Calculated properties

a 6-atom Au cluster on α-cristobalite SiO2(101) with 4.9 F per nm², lowest form found, unreacted with the surface / rev-vdW-DF2 (remark: the same calculation in r2SCAN+rVV10 missed its lab check; the flat form isn't level) / Eb/n relative to isolated adatoms (positive = attractive): 1.87 eV / detachment energy of one atom to an isolated adatom: 3.06 eV / per-atom energy with the bulk metal as zero: 1.31 eV / Eb = (E_slab + n E_atom − E_cluster/slab)/n: 2.06 eV / dissociation energy into adsorbed 4-atom and 2-atom clusters: 2.72 eV / dissociation energy into adsorbed 3-atom and 3-atom clusters: 3.97 eV
dissociation of gaseous Bi(SiH3) into Bi and SiH3 / B2GP-PLYP-D3(BJ)//ωB97X-D3(BJ) (remark: not checked against measurements) / ΔE_diss(0 K): 2.01 eV
amorphous multicomponent oxide with In, Ga and Zn cations in a mole ratio of 10:1:1, O atom (bonded to 2 In and 2 Zn; 3.40 Å from the defect) at an O vacancy holding two H (charge +2; as one H on metal and a hydroxyl; the missing O was bonded to 2 In, 1 Ga and 1 Zn; nearest metals In at 2.1 Å, Zn at 2.2 Å, In at 2.2 Å, Ga at 2.4 Å and Ga at 3.7 Å) / DFT (r2SCAN) (remark: not checked against measurements; a learned potential made the glass; without the cell's charged background, about 0.2 eV higher per unit of positive charge; with the core hole its sign may differ) / initial-state O 1s core-level binding energy shift relative to the O average in the defect-free film: -0.31 eV / initial-state oxygen 1s core-electron binding energy minus that of the same atom without the defect: 0.17 eV
tricarbonyl(1,3-cyclohexadiene)ruthenium adsorbed on β-Si3N4(0001) with 6.0 NH2 and 6.0 NH per nm², coverage 0.67 per nm², intact / rev-vdW-DF2//r2SCAN+rVV10 (remark: not checked against measurements) / adsorption energy, defined as E(adsorbate/surface) − E(surface) − E(free adsorbate): -0.52 eV
aqueous equilibrium [AsO2(OH)2]⁻ + H3PO4 ⇌ [As(HPO4)(OH)4]⁻, ligand, in any protonation state: phosphate / PBE0-D3(BJ)/SMD//B3LYP-D4 with no outer waters (remark: not checked against measurements, and ωB97M-V/SMD's mean absolute error on binding constants is 8.1 log units) / log K at 25 °C: 1.7
HfCl4 adsorbed on Si(100)-(2×1), with one Br on each dimer atom, coverage 0.85 per nm², intact / ωB97M-V//r2SCAN+rVV10 (remark: not checked against measurements) / adsorption energy, defined as E(adsorbate/surface) − E(surface) − E(free adsorbate): -0.42 eV
amorphous InGaZnO4 with a low mass density of 5.24 g cm⁻³, In atom (bonded to 6 O at 2.07 to 2.65 Å), melt-quench model no. 6, without defects / DFT (r2SCAN) (remark: such values missed their lab check, which had only other elements; a learned potential made the glass) / C_Q(¹¹⁵In): 297 MHz / EFG tensor asymmetry: 0.62
WOCl4 on clean Cu(111), molecular adsorbate, areal density 1.14 nm⁻² / r2SCAN+rVV10 (remark: partly dissociated, with a bond stretched by over 18%) / d_min(W_ads-Cu_surf): 2.61 Å / d_min(Cl_ads-Cu_surf): 2.37 Å / d_min(O_ads-Cu_surf): 2.13 Å / largest-magnitude change in W-Cl bond length on adsorption (signed): 0.491 Å / largest-magnitude change in W-O bond length on adsorption (signed): 0.041 Å
Y,Gd-codoped polar orthorhombic (Pca2_1) Hf0.5Zr0.5O2 with Y on 3.12% and Gd on 3.12% of the cation sites and compensating vacancies on 1.56% of the O sites, fully relaxed, one Hf15Zr15YGdO63 special quasirandom structure (SQS), single-domain, x_1 along the long axis and x_3 along P, with P referenced to fluorite / DFT (r2SCAN) (remark: not checked against measurements) / second-order elastic constant C11: 353 GPa / second-order elastic constant C22: 381 GPa / second-order elastic constant C33: 379 GPa / second-order elastic constant C23: 125 GPa / second-order elastic constant C13: 107 GPa / second-order elastic constant C12: 138 GPa
HfZrO4 in Pc, W on Hf's site, net spin 0 μB at charge +2 and 1 μB at charge +1 / HISS (remark: the host also self-traps holes; such values missed their lab check) / vertical emission energy for radiative capture of a hole by the defect in charge state +1: 2.36 eV / vertical valence-band-to-defect transition energy, initial charge +2: 4.47 eV
zinc-blende SiGe in F-43m, interstitial F, an ordered alloy, charge 0, spin 1/2, about Cs symmetry, nucleus: Ge with 4 Si at 2.38 to 2.41 Å, 3.26 Å from the atom with the most spin / hybrid DFT (HSE06) (remark: this charge is never the stable one; the isotropic part lacks core polarization) / smallest-magnitude principal value of the ⁷³Ge hyperfine tensor: -16.4 MHz / ⁷³Ge A-tensor principal component (second largest in magnitude): -17.3 MHz / principal ⁷³Ge HFCC of greatest magnitude: -17.4 MHz
amorphous Al2O3 surface with an OH density of 7.2 nm⁻², reaction OH* + pyrrole → NC4H4* + H2O, A = 1.11 nm², P = 10 Pa / transition-state theory on rev-vdW-DF2//r2SCAN+rVV10 (remark: this method missed its lab check on sticking probabilities; includes a surface proton's move; one patch of a glass that a learned potential made; other bonds change too; the slab has a lower form) / Arrhenius activation energy of the reaction from the adsorbed state at 250 °C: 0.97 eV / common logarithm of the forward reaction rate coefficient (per second, from the adsorbed state) at 250 °C: 2.2
polar orthorhombic (Pca21) Hf0.5Zr0.5O2 with Ga on 6.25% of the cation sites and compensating vacancies on 1.56% of the O sites, (111) film at +2% biaxial strain, one quasi-random Hf15Zr15Ga2O63 cell, lowest unconstrained path found for polarization reversal in 32 formula units / DFT (PBEsol) (remark: not checked against measurements; its saddle is one of uniform reversal) / polarisation switching barrier: 24.9 meV per formula unit
bare Ru(0001), inhibitor layer of benzoic acid (bound by PhCOOH → C7H5O2* + ½ H2), 1.57 nm² cell / r2SCAN+rVV10 (remark: this method missed its lab check on layers' densities and losses) / saturation coverage θ_sat (filled until no sites remain or further molecules gain over 2.0 eV less than the first): 1.9 molecules per nm²
breaking of the Zr-O bond by H3PO4(aq) in zirconium silicate modeled as the cluster Zr(OH)3-OSi(OH)3, plus 3 explicit H2O, etchant conc. 1 M, route beginning with attachment of the incoming group to the metal / ωB97M-V/C-PCM//B3LYP-D4 (remark: this method missed its lab check; the metal has fewer neighbors than in many solids, so may react far more easily than its film; the metal may hold too few waters; ωB97M-V's barriers on metals are below measured ones; forms with a further bridge, which can be much lower, were left out) / Δ‡G at 25 °C (greatest increase from the reactants or any preceding local minimum): 56.4 kJ/mol / base-10 logarithm of the per-bond Eyring rate in s⁻¹ at 25 °C and an etchant concentration of 1 mol L⁻¹: 2.9
Al0.25Ga0.75N(0001) with co-adsorbed H on surrounding sites, reaction Mg(C5H5)2(g) + NH2* → NH(MgC5H5)* + C5H6(g) (exchange with a surface group; the two bonds swap partners) at a surface Ga atom, 0.75 ML H coverage, H on an adjacent Ga, 1.04 nm² surface cell / transition-state theory on rev-vdW-DF2//r2SCAN+rVV10 (remark: not checked against measurements; a higher saddle may lie on the way; one random arrangement of the alloy; the saddle covers only a later part of the step; the surface rearranged as it relaxed) / log10 of the rate coefficient in s⁻¹ for crossing the barrier from the path's starting point at 700 °C: 4.3 / log10 of the rate coefficient in s⁻¹ for crossing the barrier from the path's starting point at 900 °C: 6.0 / log10 of the rate coefficient in s⁻¹ for crossing the barrier from the path's starting point at 1100 °C: 7.1
amorphous multicomponent oxide with In, Ga and Zn cations in a mole ratio of 1:1:2, In atom (with a share of the trapped electrons; neighbours O at 2.13, 2.17 and 2.24 Å; nearest metal Zn at 2.61 Å; 1.51 Å from the defect) at an O vacancy (charge 0; the missing O was bonded to 1 In, 1 Ga and 2 Zn; nearest metals In at 1.5 Å, Zn at 2.2 Å, Zn at 2.3 Å, Ga at 2.7 Å and Zn at 3.5 Å) / r2SCAN ΔSCF (remark: not checked against measurements; a learned potential made the glass) / XPS chemical shift ΔEb of the In 3d level relative to its mean in the defect-free film: -0.16 eV
a-Ga2O3, O atom (neighbours Ga at 1.87 Å (which has 4 O), Ga at 1.90 Å (4 O), Ga at 1.92 Å (4 O); 2.81 Å from the defect) at an O vacancy (charge 0; the missing O was bonded to 3 Ga; nearest metals Ga at 1.5 Å, Ga at 1.6 Å, Ga at 2.2 Å, Ga at 3.4 Å and Ga at 3.5 Å) / r2SCAN with half a core hole (remark: such values missed their lab check; a learned potential made the glass) / O K-edge XANES onset shift (same atom, with defect minus without): 0.05 eV / O K-edge XANES centroid shift (same atom, with defect minus without): -0.11 eV
the gas-phase dissociation Ge(O)Me2⁺ → Ge(O)Me⁺ + CH3 / ωB97M-V//ωB97X-D3(BJ) (remark: not checked against measurements) / energy of dissociation at 0 K: 2.15 eV
CrB-type HfAl in Cmcm, No. 63, (110) single crystal, transport along [001], fully diffuse surface scattering (p = 0) / r2SCAN + a Boltzmann size-effect model (remark: not checked against measurements; its bulk resistivity comes from a calculation that missed its lab check) / electrical resistivity as a 5 nm thin film at 295 K: 51.9 μΩ·cm / electrical resistivity as a 10 nm thin film at 295 K: 44.5 μΩ·cm / electrical resistivity as a 20 nm thin film at 295 K: 40.5 μΩ·cm
Mo(NH2)Br2(a) + H(a) → Mo(NH2)Br(a) + HBr(a) step on a β-Mo2N(001) slab with both Mo and N in the terminating layer / harmonic transition-state theory on optB88-vdW//rev-vdW-DF2 (remark: the same calculation in rev-vdW-DF2 missed its lab check on barriers; close to its periodic image, so may depend on the cell's size; no saddle, and the path may rise further) / log10 of the forward rate constant in s⁻¹ at 200 °C, per site at unit coverages: -10.6 / log10 of the forward rate constant in s⁻¹ at 300 °C, per site at unit coverages: -6.4 / log10 of the forward rate constant in s⁻¹ at 400 °C, per site at unit coverages: -3.4
monoclinic-phase HfO2(010) capacitor with Mo(110) electrodes and 5.6 excess O atoms per nm², O atom (bonded to 2 Hf at 2.23 to 2.28 Å and 3 Mo at 2.27 to 2.47 Å; 1.6 Å into the monoclinic HfO2(010) from the electrode's outer plane) in a stack / PBEsol ΔSCF on r2SCAN geometries (remark: atoms' shifts narrowly missed their lab check; one small model of the interface; the oxide's binding energies are probably too high) / Fermi-level-referenced O 1s binding energy (calibrated with one measured line): 531.00 eV
clean Mo(110) surface, C atom (in CH3; bonded to 3 H, and to 3 Mo of the surface) of reacted HfCp2Me2 (split into C11H13Hf (on Mo) and CH3 (on Mo)), θ = 0.89 nm⁻² / PBEsol ΔSCF on r2SCAN+rVV10 geometries (remark: its lab check passed, but had no case like this; other products may be lower) / C 1s XPS peak position on a Fermi-referenced binding-energy scale calibrated with one measured line: 284.39 eV
one silver atom on free-standing monolayer 1H-MoS2 with a vacancy of one molybdenum and three of its sulfur neighbours (cut from the upper face) / HSE06+rVV10 on r2SCAN+rVV10 geometries (remark: the same calculation in r2SCAN+rVV10 missed its lab check) / adsorption energy at the most stable site, relative to the isolated atom (positive = bound): 2.48 eV / energy at the top of the pass-through barrier, relative to the atom far from the sheet: -2.15 eV / relative energy of the deepest site (zero: adatom on pristine sheet): -1.76 eV / ΔETS for passing through the sheet (ref. adatom on pristine sheet): -1.43 eV